Calculated properties

Sr4MgZn3Ge4 [No. 12] by GGA-PBEsol => theoretical band gap 0.00 eV
Ga4AlP2As3 [Imm2], +2.4% biaxial strain in the (010) plane, other dimensions held by r²SCAN (remark: doubtful) => Im(ñ) at 589 nm 0.325
HgBrI [No. 36] by r²SCAN => median photon energy hν for optical transitions 5.957 eV
La4Ir3Ge [No. 25], at a pressure of 3 GPa by r²SCAN => longest Ge bond length in the first coordination shell 2.589 Å, dilatation ΔV/V -3.175 %